First-principles data

HfO2(-111) (monoclinic, clean surface), surface Hf atom (bonded to 6 O, and to C of the adsorbate; 0.8 Å below the adsorbate-free surface's top heavy atom) beside intact adsorbed InMe3, surface coverage 0.76 nm⁻²
functional: HSE06 ΔSCF on r2SCAN+rVV10 geometries
remark: its lab check passed, but had no case like this; less sure for a transition metal in a compound
Hf 4f7/2 core-level shift with respect to the substrate line: 0.07 eV